According to r²SCAN+rVV10, the band of the bend of OH bonded to Hf (mixed with the torsion of OH bonded to Si; one mode per cell) at the reacting site before the step O-HfCl2(OH)* + H2O → O-HfCl(OH)2* + HCl (earlier: HfCl4 binds at O-H and loses Cl as HCl, then H2O replaces the grafted group's Cl with OH, releasing HCl) on OH-terminated α-cristobalite SiO2(101) with 4.9 single Si-OH groups per nm² (1.6 nm² surface cell) (remark: such values missed their lab check in r2SCAN+rVV10) has a harm. freq. of 635 1/cm and a harmonic wavenumber with deuterium substituted for hydrogen of 473 1/cm.